First-principles data

formula; system; functional; remark; result
unmodified NiAl (110) surface; ordered monolayer of the amine C8H19N (R-NH2 → RNH2*, R = octyl), 4.33 molecules per nm², 1 per cell; rev-vdW-DF2; -; "number of gauche bonds in the tails 0 per cell; mean number of bonds to the surface 1 per molecule; bond length from the molecule's N to the surface's Al 2.13 Å"
bare RuAl(110); ordered monolayer of the carboxylic acid C12H24O2 (R-COOH → RCOO* + ½ H2, R = undecyl), 3.99 molecules per nm², 1 per cell; rev-vdW-DF2; r2SCAN+rVV10's magnetism here may be an artefact; "number of gauche bonds in the tails 0 per cell; mean number of bonds to the surface 2 per molecule; mean bond length from the molecule's O to the surface's Ru 2.12 Å"